DFT results

According to r2SCAN+rVV10, B20 CoSi in P213 has an E_form of -0.50 eV per atom. In the lab, it shows a formation enthalpy of -100.42 kJ/mol, or -0.52039 eV/atom.